SrLu<sub>2</sub>ZnO<sub>5</sub> [I4/mcm] / r²SCAN / ρ 8.60 g cm⁻³ / energy above the lowest-energy combination of other phases 77 meV/atom / cohesive energy 6.02 eV atom⁻¹
Li2BaHfSi2O8 [C2/m] / HSE / formation energy from the elements -2.94 eV atom⁻¹
CrRuAs [P-62m] / GGA-PBE / average volume per atom 14.7 Å³ per atom
RbAg<sub>2</sub>SbS<sub>4</sub> [I-42m] / r²SCAN / formation energy from the elements -0.49 eV atom⁻¹
Fe2Se5 [Cmm2] / r²SCAN / formation energy from the elements -0.17 eV atom⁻¹
Ba<sub>4</sub>Sr<sub>3</sub>Co<sub>2</sub>O<sub>10</sub> [Immm] / r²SCAN / ρ 5.71 g cm⁻³ / energy above the lowest-energy combination of other phases 52 meV/atom / cohesive energy 5.16 eV atom⁻¹
BaRh<sub>6</sub>Sb<sub>4</sub> [P-6m2] / r²SCAN / average volume per atom 18.9 Å³ per atom
CsCoCl4 [C2/c] / HSE / computed direct band gap 3.32 eV
LiBiCuO<sub>4</sub> [Imma] / r²SCAN / formation energy from the elements -1.14 eV atom⁻¹
MnTi<sub>3</sub>N<sub>4</sub> [Pm-3m], double counting: following, kelvin: 600 / PBEsol+DMFT at 600 K, paramagnetic / DMFT bandgap E<sub>g</sub> in the PM phase 0.0 eV / largest long-lived local moment along one axis in paramagnetic DMFT 3.7 μB / largest single-axis instantaneous local moment from dynamical mean-field theory 3.95 μB
Li<sub>3</sub>FeNbO<sub>5</sub> [C2/c] / r²SCAN+U / ρ 4.46 g cm⁻³ / energy above the lowest-energy combination of other phases 26 meV/atom
Mg<sub>3</sub>Ir<sub>5</sub>B<sub>2</sub> [P4/mbm] / GGA-PBE / average volume per atom 13.5 Å³ per atom
LiFePdF6 [P-31c] / r²SCAN / maximum local magnetic moment 3.99 μB / J<sub>s</sub> 0.35 T
PbAu<sub>2</sub>F<sub>8</sub> [P422] / HSE / computed band-gap energy 3.85 eV
EuRh<sub>4</sub>BH<sub>2</sub> [Cmmm] / r²SCAN / maximum local magnetic moment 6.45 μB / J<sub>s</sub> 0.62 T / unsigned degree of spin polarisation at E<sub>F</sub> 43 %
Ag<sub>2</sub>TeCl<sub>6</sub> [P-31m] / DD-RSH-CAM with spin-orbit coupling / computed lowest direct band-to-band transition energy minus band gap in DD-RSH-CAM 0.18 eV
Sc<sub>2</sub>AlSi<sub>2</sub> [Pbam] / r²SCAN / ρ 3.26 g cm⁻³ / energy above the lowest-energy combination of other phases 79 meV/atom / cohesive energy 4.86 eV atom⁻¹ / electronic density of states at the Fermi level N(E<sub>F</sub>) 0.40 per eV per atom
VNiCl6 [R-3] / r²SCAN+rVV10 / maximum local magnetic moment 1.55 μB / energetic preference for ferromagnetism over the lowest-lying alternative ordering -20.5 meV per magnetic atom
EuOI [P4/nmm] / GGA-PBEsol / f-electron excitation energy to the unoccupied bands in the Hubbard-I approximation 8.2 eV
manganese(II) iodide [Pnnm] / r²SCAN+U / ρ 4.85 g cm⁻³ / energy above the lowest-energy combination of other phases 21 meV/atom [measured: MnI2 (CdI2 type, P-3m1): density = 5.01 g/cm³ (from X-ray lattice parameters, X-ray diffraction)]
Li<sub>2</sub>MnO<sub>2</sub> [I2<sub>1</sub>2<sub>1</sub>2<sub>1</sub>] / HSE / computed band-gap energy 3.57 eV
ReO2 [Fm-3m] / GGA-PBE / formation energy from the elements -0.96 eV atom⁻¹ [measured: ReO2 (phase not stated): formation enthalpy = -432.9 kJ/mol (298 K)]
NiInF6 [P312], element: Li / derived from the filling of voids (a learned potential's choice of filling) / gravimetric capacity when filled with Li 91 mAh/g
BaThB2O6 [R-3c] / HSE / computed band-gap energy 6.10 eV
NiMnAc<sub>2</sub>O<sub>6</sub> [I4/m] / r²SCAN+U / ρ 9.07 g cm⁻³ / energy above the lowest-energy combination of other phases -48 meV/atom
NaBaP [F-43m] / r²SCAN+rVV10 / formation energy from the elements -0.93 eV atom⁻¹
calcium chloride [Fm-3m] / r²SCAN+rVV10 (remark: without LO-TO splitting) / highest phonon wavenumber at q = 0 (without LO–TO splitting) 205 1/cm
Ba2AsF [R-3m] / r²SCAN+rVV10 / net spin moment 0.00 μ_B/atom
Rb<sub>2</sub>Ni<sub>5</sub>Se<sub>5</sub> [Immm] / r²SCAN / average volume per atom 22.2 Å³ per atom
titanium tribromide [Pm-3m] / rev-vdW-DF2 / ρ 3.60 g cm⁻³ / electronic density of states at the Fermi level N(E<sub>F</sub>) 0.59 per eV per atom [measured: TiBr3 (phase not stated): density = 4.24 g/cm³ (293 K, pycnometry)]
LiCaN [P4<sub>2</sub>/mmc] / AFQMC on cohesion (against r²SCAN) / AFQMC correction to the cohesive energy -0.10 eV atom⁻¹
yttrium fluoride [Pmmn] / r²SCAN / computed direct band gap 7.69 eV